Calculations on CoNi3Al4 (Im-3m) with PET-OMat-S (machine-learned potential) yield an energy of mixing from NiAl and CoAl in the Pm-3m structure of 13.13 meV/atom.